Simulation summary

Q: What does r2SCAN give for tetragonal zinc gallium tin phosphide ZnGa₂SnP₄ (space group No. 82) (temperature: 300)?
A: The lattice thermal conductivity κL in the c direction at room temperature from the phonon BTE with the r2SCAN functional is 46.89 W/m-K.

Task: estimate the r2SCAN result for ZnBe4Se5 (space group R3m) (temperature: 300, grain: 20).
Answer: lattice thermal conductivity κL in the c direction at room temperature from the phonon BTE with the r2SCAN functional 12.89 W/m-K

Q: What does r2SCAN+rVV10 give for rhombohedral zinc tin telluride ZnSnTe₂ (space group No. 160) (temperature: 300)?
A: The lattice thermal conductivity κL in the c direction at room temperature from the phonon BTE with the r2SCAN functional is 1.46 W/m-K.

Task: estimate the r2SCAN result for cubic antiperovskite Sr₃BiN (temperature: 300).
Answer: lattice thermal conductivity κL in the c direction at room temperature from the phonon BTE with the r2SCAN functional 2.91 W/m-K